DFT results

monoclinic C34H16 in P21/c, -1.5% (001) biaxial strain / SCC-DFTB+LJ (tight binding) / theoretical band-gap energy: 1.82 eV
orthorhombic Bi3SnGaZn in Imm2, sheared by +2.25% between the [001] and [100] axes / HSE06 / theoretical band-gap energy: 0.00 eV
monoclinic VNa2S2F in C2/m, sheared by +2.25% between the [010] and [100] axes / HSE06 (remark: doubtful) / theoretical band-gap energy: 1.68 eV
ZnPd3 in P63/mmc / TASK / theoretical band-gap energy: 0.00 eV
orthorhombic ZrCu3NaSe2S2 in Cmm2 / r2SCAN+SOC / theoretical band-gap energy: 1.73 eV
TaHf7N4 in P3m1, +1.6% biaxial strain in the (0001) plane / PBEsol / theoretical band-gap energy: 0.00 eV
monoclinic HfH2Te2 in C2/m / rev-vdW-DF2 / theoretical band-gap energy: 0.00 eV
Cr3Fe in P63/mmc / HSE06 (remark: doubtful: it relaxed to a cell whose proportions differ from the given one's by over 8%) / theoretical band-gap energy: 0.00 eV
CaGa2SSe3 in P1 / PBE0 / theoretical band-gap energy: 4.16 eV
cubic GaY3O in Pm-3m / HSE06 / theoretical band-gap energy: 0.00 eV
monoclinic C6H16I2N2Pd in C2/c, at 3 GPa / LDA / theoretical band-gap energy: 1.60 eV
hexagonal Pb3RuY3Ge2 in P-62m, same cell size and shape as Y3RuGa3Ge2 / PBEsol / theoretical band-gap energy: 0.00 eV
tetragonal FeRb3O4 in I4/mmm, same cell size and shape as K3FeO4 / HSE06 (remark: doubtful: two programs disagree under PBEsol) / theoretical band-gap energy: 0.96 eV
cubic IrSb in Fm-3m / LDA / theoretical band-gap energy: 0.00 eV
NaHSe in P21/m, +1.5% shear strain between [001] and [010] / HSE06 / theoretical band-gap energy: 3.49 eV
monoclinic cobalt digermanide in C2/m / HSEsol / theoretical band-gap energy: 0.00 eV [measured: CoGe2 (phase not stated): band gap = 0 eV (metallic, no gap)]